First-principles data

Formula, Symmetry, Case, Theory, Remark, Result
calcium zirconium sulfide, "R-3, no. 148", "V(S)⁰ defect, S-rich", r²SCAN+rVV10, -, formation energy 4.39 eV
Nb4ZnC2, "P63/mmc, no. 194", "V(C)⁰ defect, C-rich", r2SCAN, -, formation energy 3.23 eV
La3Nb2N6, I4/mmm, -, r2SCAN, -, formation energy -1.56 eV/atom
CuInHfSe3, "Cmcm, no. 63", -, r2SCAN, -, bulk modulus 39 GPa
bismuth oxide, "P-4, no. 81", -, r²SCAN+D4, -, calculated band gap of a free layer 0.55 eV
GdIn16CrAs6Se36, "P1, no. 1", -, r²SCAN+rVV10, -, density 5.46 g/cm³; energy above competing phases 45 meV/atom; cohesive energy 3.33 eV/atom
beryllium diboride(0001) slab, "P-3m1, no. 164", -, r2SCAN, -, work function 5.26 eV
Zn3WO6, I-42m, -, HSE06, -, calculated least direct gap 3.57 eV; calculated band gap with spin-orbit coupling 3.56 eV
CuCdAlTe3, Cm, -, HSE06, -, calculated band gap 1.52 eV
TlYMgS3(010) slab, "Cmcm, no. 63", -, r²SCAN+rVV10, -, semilocal ionisation energy 5.25 eV; semilocal electron affinity 2.55 eV
Gd17Bi7O36, "P3m1, no. 156", -, r2SCAN, the magnetic order is undecided, largest atomic moment 6.88 μB; magnetisation 0.09 T; lead of parallel spins over the best other order -4 meV per magnetic atom
Sc5Zr11HgB30Bi, "P3m1, no. 156", -, r2SCAN, -, formation energy -0.97 eV/atom